Q: What does RPBE give for Cr solute at the (11$\bar{2}$1)[1$\bar{1}$00] symmetrical tilt grain boundary in hcp Ru (area per solute atom of 0.84 nm²) (remark: the same calculation in r2SCAN missed its lab check)?
A: The minimum segregation energy over all sites, relative to a substitutional site in bulk Ru (negative if bound) is -0.19 eV.